Simulation summary

| compound | symmetry | system | theory | remark | result | experimental value |
|---|---|---|---|---|---|---|
| indium monosulfide (InS) | R-3m | - | r²SCAN | - | net moment 0.0 μB/atom | - |
| InGaSe2 | R3m | - | r2SCAN+rVV10 | - | volume 27 Å³/atom | - |
| Sn4TeSe7 | R3m | temperature: 900, bands: hse06 | Boltzmann transport at a constant relaxation time (r2SCAN's bands fitted to HSE06's, with spin-orbit coupling) | - | Seebeck coefficient without doping at 900 K -213 μV/K | - |
| LaY3Rh3PtSbTe3 | R3m | - | strained cells' levels (r2SCAN, without spin-orbit coupling) | - | holes' deformation potential 2.1 eV | - |
| Sr2LuS3 | P-3m1 | - | r²SCAN | - | volume 24 Å³/atom | - |
| sodium hexafluorogallate (Na3GaF6) | Ia-3 | - | HSE | with a line 98% as strong at 262 cm⁻¹ | frequency of the strongest infrared line in HSE06 466 cm⁻¹ | - |
| Fe2Co3NiGaSi | R3m | - | r²SCAN | - | density 8.13 g/cm³; energy above competing phases 43 meV/atom; cohesive energy 4.78 eV/atom; states at Fermi level 0.66 per eV per atom | - |
| BaC6 | P6_3/mmc | - | r²SCAN | - | theoretical band gap 0.0 eV | band gap 0 eV (a metal, no gap) |